When CaUV2O9 (space group Pmn21) is calculated with r²SCAN, the calculated band gap is 2.7 eV. We ran r²SCAN+rVV10 on BiIn3Te6 (space group P21/m) and found that its elastic constant (C44) is 17.2 GPa, its elastic constant (C55) is 7.1 GPa, its elastic constant (C66) is 5.7 GPa, its elastic constant (C15) is -4.7 GPa, its elastic constant (C25) is -0.5 GPa and its elastic constant (C35) is -0.7 GPa.